Tl2NiMnO6 [#146] was studied in r2SCAN+U, where its maximum local moment m_max equals 2.77 Bohr magnetons, its saturation magnetization equals 0.52 T and its E(lowest non-FM order) − E(FM) equals 16 meV per magnetic atom.
Within HSE, LaZn3AlTi3O12 [#148] is found to have a static dielectric constant κ of 97.
half-Heusler ZrRuTe (temperature: 900, bands: hse06, carriers: holes, doping: 19) was studied in strained cells' levels (r2SCAN, without spin-orbit coupling), where its valence-band deformation potential equals 1.3 eV.
SrTaS3 [#62] was studied in r²SCAN, where its net transport spin polarization along the majority-spin direction equals 0.00 %, its smallest principal plasma frequency equals 0.23 eV, its free-carrier plasma frequency along the direction where it is highest equals 3.04 eV, its bulk resistivity times mean free path, ρ0λ equals 65.9 10⁻¹⁶ Ω m², its best-axis ρλ product equals 23.1 10⁻¹⁶ Ω m² and its rms Fermi velocity equals 3.88 10⁵ m/s.
Within r²SCAN, Al4Si4C7 [#166] (temperature: 300) is found to have a κL along the highest-κ direction at 300 K (r2SCAN, BTE) of 83.64 W/m-K, a mean κ_lat at 300 K with no phonon–isotope scattering (r2SCAN phonon BTE) of 71.99 W/m-K, a Γ_4ph/Γ_total of heat-carrying phonons at 300 K (r2SCAN, BTE) of 4.1 %, a Λ at κ_cum/κL = 0.5 (r2SCAN phonon BTE, 300 K) of 110.0 nm, a lattice thermal conductivity along the a axis at 300 K from the Boltzmann transport equation with r2SCAN of 83.64 W/m-K and a b-axis κl at T = 300 K obtained by solving the BTE with the r²SCAN functional of 83.64 W/m-K.
Within r2SCAN+U, post-spinel MgMn2O4 [#57] is found to have a maximum local moment m_max of 3.34 Bohr magnetons, a saturation magnetization of 0.00 T and an E(lowest non-FM order) − E(FM) of -33 meV per magnetic atom. Experimentally, MgMn2O4 (phase not stated) has a saturation moment per atom of 0.029 μB (4.2 K, approximate).
Within r2SCAN's bands fitted to HSE06's (with spin-orbit coupling), K2InAlSn4 [Cc] (temperature: 900, bands: hse06, carriers: electrons, doping: 19) is found to have an electronic band gap used (HSE06 hybrid functional, spin-orbit effects included) of 0.82 eV.
CdAs2 [#98] (temperature: 900, bands: hse06, carriers: electrons, doping: 19) was studied in AMSET without the carriers' screening of phonons (r2SCAN's bands fitted to HSE06's, with spin-orbit coupling), where its polar optical phonon (POP) fraction of intrinsic electron scattering at 900 K equals 83 %, its Fröhlich scattering rate for electrons in the pristine material at 900 K equals 93.8 per ps, its electrical conductivity σ calculated with AMSET for 10¹⁹ cm⁻³ electron doping at 900 K equals 105 S/cm and its AMSET thermopower at n = 10¹⁹ cm⁻³ and T = 900 K equals -328 uV/K.
Within r2SCAN+rVV10, 1T-NbS2 [#164] is found to have a formation enthalpy of -1.2 eV atom⁻¹. Experiment gives NbS2 (phase not stated) a formation enthalpy of -356 kJ/mol (298.15 K).
NaCaLa2Rh4O12 [#6] (j: 0.2, double counting: following, bands: r2scan, kelvin: 600) was studied in r2SCAN+DMFT at 600 K with J = 0.2 eV, paramagnetic, with an assumed rate for phonons, where its paramagnetic-state electrical resistivity at 600 K from dynamical mean-field theory equals 371 uOhm cm and its paramagnetic-state thermoelectric power at 600 K from dynamical mean-field theory equals 69 uV/K.
Within r²SCAN, CsY2BiO6 [#148] is found to have a formation enthalpy of -2.5 eV atom⁻¹.
Lu2ScGa3O9 [P63cm] was studied in r²SCAN, where its ρ equals 7.21 g/cm^3, its E_compound − E_competing phases equals 21 meV/atom and its E_coh equals 6.10 eV atom⁻¹.
BaTe3O8 [#84] (gap: G0W0) was studied in G0W0 from r2SCAN, where its calculated minimum direct G0W0 band gap without excitonic effects equals 4.48 eV.
Within r²SCAN, Y2InB2 [#187] is found to have an average volume per atom of 18 Å³ per atom.
MoS2 [#194] was studied in a thermal average over PBEsol's bands (fitted to HSE06's), where its m*h,cond (HSE06 bands) equals 0.633 m_0.
Within r²SCAN, W5ReC6 [#189] is found to have a net magnetic moment μ of 0.0 μB per atom.